Computed values

Compound; Symmetry; Functional; Volume [Å³ per atom]
La2SbO5; P21/c; r²SCAN+rVV10; 15
Li4 Mg1 Mn1 N4; Pmmn, no. 59; r²SCANh; 10
Fe8 Mn1 P1; P6₃/mmc, no. 194; DFT (r2SCAN); 12
Bi4 Ca4 Sn1; Cmce, no. 64; DFT (r2SCAN); 32